DFT results

Calculations on MgZnSe2 (space group R3m) (-3% biaxial strain in the (0001) plane) with r²SCAN yield a theoretical energy gap of 2.32 eV. Calculations on ZrSn₃S₆Se₂ (space group No. 166) with r²SCAN yield a formation energy of -0.77 eV atom⁻¹. Calculations on ZnCo₂In (space group No. 123) with r²SCAN yield a DOS near E_F (about ±0.2 eV) of 0.535 states/eV per atom, an average band velocity magnitude at E_F of 3.967 10⁵ m/s, an isotropic shear modulus μ (Hill approximation) of 83.81 GPa, a polycrystalline Young's modulus (Hill) of 215.2 GPa, an isotropic Poisson ratio (VRH) of 0.284 and a polycrystalline P-wave velocity of 5.420 km s⁻¹. Calculations on HgInSbS (space group No. 8) with PET-OMAD-S+D3(BJ) (machine-learned potential) yield a highest Gamma-point phonon wavenumber of the calculated cell of 299.3 cm^-1.